Simulation summary

| formula | system | method | remark | quadrupole coupling C_Q of ¹⁷O [MHz] | field-gradient asymmetry η |
|---|---|---|---|---|---|
| reduced-density amorphous InGaZnO₄ (ρ = 5.53 g cm⁻³) | O atom (neighbours Ga at 1.85 Å (which has 4 O), Zn at 2.03 Å (3 O), In at 2.07 Å (5 O); 3.57 Å from the defect) at an O vacancy holding one H (charge +1; as H on metal; the missing O was bonded to 3 In and 1 Zn; nearest metals In at 1.8 Å, In at 2.5 Å, In at 2.8 Å, In at 2.9 Å and Zn at 3.0 Å) | LAK on r²SCAN geometries | such values missed their lab check; a learned potential made the glass | 5.25 | 0.44 |